First-principles data

compound  system  method  remark  result
non-crystalline Na₂Si₂O₅  one He atom, at one cell's bottleneck, in a ring of 1 Na, 5 Si and 6 O atoms, centred 1.51 Å from the nearest atom of the undisturbed glass, closest contact He to Na 2.01 Å  r2SCAN+rVV10  not checked against measurements; a learned potential made the glass; the top is approximate, as no saddle converged  activation energy of permeability (peak of the lowest-barrier path across the glass, gas-phase reference) 0.63 eV; diffusion activation energy E_D (maximum along the most favourable pathway through the glass, measured from the most stable site) 0.61 eV; zero-point energy correction to the permeation barrier 0.06 eV
non-crystalline As₂Se₃  one H2 molecule  r2SCAN+rVV10  not checked against measurements; a learned potential made the glass; in some cells a lower path may be missing, or the top is approximate, as no saddle converged  energy barrier for permeation from the gas phase to the highest saddle point on the most favourable path through the glass, median across 5 simulation cells 0.52 eV; E_top − E_gas for permeation, ZPE included (highest point of the easiest path through the glass above the free-gas level, 5-cell median) 0.61 eV; median of E_TS − E_min for diffusion over 5 cells (TS: highest point of the easiest path through the glass, min: lowest-energy site) 0.59 eV; diffusion activation barrier E_D with zero-point vibrational energy (deepest well to the highest point on the easiest path through the amorphous matrix, median for 5 cells) 0.62 eV